Computed values

Task: estimate the r2SCAN result for Cu in Fm-3m (under a constant hydrostatic pressure of 4 GPa, in tension along [111], other stresses relaxed, stress and strain counted from the hydrostatic state).
Answer: d(Cu–Cu) (most elongated Cu–Cu bond, tensile strain ε = 0%) 2.507 Å, d(Cu–Cu) (most elongated Cu–Cu bond, tensile strain ε = 1%) 2.522 Å, d(Cu–Cu) (most elongated Cu–Cu bond, tensile strain ε = 2.5%) 2.544 Å, d(Cu–Cu) (most elongated Cu–Cu bond, tensile strain ε = 5%) 2.583 Å, d(Cu–Cu) (most elongated Cu–Cu bond, tensile strain ε = 7.5%) 2.622 Å and d(Cu–Cu) (most elongated Cu–Cu bond, tensile strain ε = 10%) 2.663 Å